Calculations on BaPtSn3 (I4mm, #107) with PBEsol yield a volume of 26.4 Å³/atom.